First-principles data

hybrid DFT (HSE06) gives K5(CN2)2Br (I4/mmm, no. 139) a calculated electronic band gap of 3.77 eV.